Calculated properties

At the r2SCAN meta-GGA level, the (100) surface plane of Y<sub>5</sub>Pd<sub>2</sub> (C2/c) (remark: on (100), next to Y) shows an activation barrier E<sub>a</sub> for CH<sub>4</sub>(ads) dissociation calculated with the r2SCAN functional of 0.67 eV, a DFT-r2SCAN reaction barrier for CH<sub>4</sub> dissociation starting from the free molecule and clean surface of 0.532 eV, a CH<sub>4</sub> dissociated-state energy with the fragments next to each other (r2SCAN meta-GGA) of -1.48 eV and an energy of the CH<sub>4</sub> dissociation transition state with the r2SCAN functional of 0.53 eV.
According to r2SCAN meta-GGA, AuHf<sub>7</sub>O<sub>16</sub> (P1) has a mass per unit volume of 10.54 g/cm³, an E<sub>hull</sub> (compound itself excluded from the hull) of 88 meV/atom and a cohesion energy of 7.15 eV/atom.
According to the study of a defect in HSE06 (with r2SCAN+rVV10's lattice and size correction), the Ni<sub>Cu</sub> defect in Cu<sub>3</sub>Ga<sub>3</sub>Te<sub>4</sub>Se<sub>2</sub> (C2) has an E<sub>C</sub> − E<sub>D</sub> (HSE06) of 1.31 eV and an ionisation energy of the defect's deepest level with respect to the nearer band edge (HSE06) of 0.09 eV.
According to r2SCAN meta-GGA, ZrNb<sub>2</sub> (I4/mmm) has a net spin moment of 0.00 Bohr magnetons per atom.